Simulation summary

compound & space group & case & theory & remark & average electron effective mass [m_0] \\
\hline
thorium titanium oxide ThTi$_{2}$O$_{6}$ & C2/m & +3% uniaxial deformation along [001] & LDA & doubtful & 1.70 \\